{"compound": "BaAu2Ga2", "space_group": "I4/mmm", "method": "r2SCAN+rVV10, from the Fermi surface", "average plasma frequency [eV]": 5.44}
{"compound": "Ca3Pd2O6", "space_group": "C2/c", "system": "gap: G0W0, wavelength: 193, period: 100, width: 30, height: 150", "method": "Meep, on r2SCAN with the gap of G0W0@r2SCAN", "ER of the wire-grid polarizer (WGP) at 193 nm [dB]": 38.6, "transmittance of the wire-grid polariser at a wavelength of 193 nm [%]": 28}
{"compound": "Ba7HfZr6O21", "space_group": "R-3", "method": "DFT-r2SCAN", "enthalpy of formation [eV/atom]": -3.60}
{"compound": "LiAl(CN2)2", "space_group": "Pbcn", "method": "HSEsol", "net magnetic moment μ [μB per atom]": 0.00}
{"compound": "Sr2RuC18H18Br6", "space_group": "P-1", "method": "r2SCAN+rVV10", "shear modulus μ [GPa]": 30, "Young's modulus (Y) [GPa]": 73}
{"compound": "AgAuSiSe3", "space_group": "Cc", "system": "temperature: 600, bands: hse06, carriers: electrons, doping: 19", "method": "phonons at Γ and the response to a field (r2SCAN+rVV10)", "static relative permittivity supplied to AMSET": 10.2, "ħω_po [meV]": 18}
{"compound": "Rh2Si", "space_group": "Fm-3m", "method": "DFT-r2SCAN", "cell volume per atom [Å³ per atom]": 14.4}
{"compound": "w-InN", "lab value": "bulk modulus = 139 GPa (wurtzite, from measured elastic constants)", "method": "r2SCAN+rVV10", "K0 [GPa]": 144}
{"compound": "MgRh2Se4", "space_group": "Fd-3m", "method": "r2SCAN+rVV10", "enthalpy of formation [eV/atom]": -0.74}
{"compound": "In4GaN5", "space_group": "P21", "system": "(10-2) surface", "method": "r2SCAN+rVV10", "specific surface energy [J m-2]": 1.70}
{"compound": "Ag3In2AlO6", "space_group": "C2/m", "method": "DFT-r2SCAN", "K0 [GPa]": 140}
{"compound": "Lu2WO6", "space_group": "P2/c", "method": "DFT-r2SCAN", "crystal density [g/cm3]": 9.75, "decomposition energy ΔEd (compound minus competing phases) [meV per atom]": -48, "cohesive energy [eV/atom]": 7.02}